First-principles data

According to PET-OMAD-S (machine-learned potential), Li2TaNbO6 [No. 146] (+2.4% strain along the [1-100] axis, no transverse cell relaxation) has an energy relative to the unstrained cell of 3.694 meV/atom and a uniaxial stress, positive in tension of 4.554 GPa. At the DFT (r2SCAN) level, AgFeSbO4 [No. 95] shows a net moment of 0.0 μB per atom. According to DFT (r2SCAN), TiTa3NbC5 [No. 160] has a computed band gap of 0.0 eV. At the GFN1-xTB (tight binding) level, TiO2-II [No. 60] (under uniaxial strain of +0.8% in the [001] direction) shows a lowest optical phonon at the zone centre (negative if imaginary) of 135.8 cm⁻¹. According to DFT (LDA), InGaAlAs3 [No. 156] has a bulk modulus of 68 GPa. According to RPBE, MnReS4 [No. 10] has a density of states within about 0.2 eV of the Fermi level of 0.345 states/eV per atom, a spin polarisation near the Fermi level of -15.68 % and a largest spin moment on one atom of 0.923 μB. At the PW91 level, PbSnTe2 [P4/mmm] shows a volume of 34 Å³ per atom. At the revPBE level, fluorite-type PtSn2 [No. 225] shows a density of states within about 0.2 eV of the Fermi level of 0.358 states/eV per atom and a mean Fermi velocity of 9.127 10⁵ m/s. According to DFT (PBEsol), TaNb3As2P2 [Cm] (-0.5% biaxial strain in the (001) plane) has a longest distance from P to its first shell of neighbours of 2.529 Å and a strain normal to the (001) plane of 0.464 %. According to PET-OMat-S (machine-learned potential), VWCr2N2 [No. 99] has a shear modulus (Hill average) of 155.3 GPa, a Young's modulus (Hill average) of 396.5 GPa, an elastic constant C11 of 497.1 GPa, an elastic constant C12 of 283.1 GPa, an elastic constant C13 of 145.8 GPa and an elastic constant C33 of 528.6 GPa. At the SevenNet-0 (machine-learned potential) level, InTiCN [No. 123] (remark: doubtful: it relaxed to a cell whose proportions differ from the given one's by over 8%) shows an elastic constant C44 of 82.98 GPa, a Poisson's ratio (Hill average) of 0.309, a longitudinal speed of sound in a polycrystal of 7.078 km/s, a transverse speed of sound in a polycrystal of 3.723 km/s and an elastic Debye temperature of 545.1 K. According to SevenNet-l3i5 (machine-learned potential), PtPdGe2 [Pmc21] has a lowest optical phonon at the zone centre (negative if imaginary) of 46.58 cm⁻¹. According to DFT (LDA), TaNbC2 [Imma] has a density of 11.40 g/cm³, a mean distance to the nearest neighbour of 2.209 Å, a lattice constant a of 6.261 Å, a lattice constant b of 8.855 Å and a lattice constant c of 6.261 Å. At the HSE06@PBE level, SrAl2HfO6 [No. 155] (4 GPa) shows a computed smallest direct gap of 5.714 eV. At the SevenNet-l3i5+D3(BJ) (machine-learned potential) level, MgTaNbO6 [No. 113] ((100) plane strained biaxially by -3%) shows an energy relative to the unstrained cell of 15.79 meV/atom and a mean in-plane stress, positive in tension of -7.240 GPa. At the PET-OMAD-S+D3(BJ) (machine-learned potential) level, InAlPSb [No. 25] (under uniaxial strain of -2% in the [001] direction) shows a lowest optical phonon at the zone centre (negative if imaginary) of 54.66 cm⁻¹.